Simulation summary

When trigonal Be2C2Zr in P-3m1, no. 164 is calculated with r2SCAN, the calculated band gap is 0.0 eV.
When cubic MgNiP in F-43m, no. 216 is calculated with r2SCAN, the volume is 14 Å³ per atom.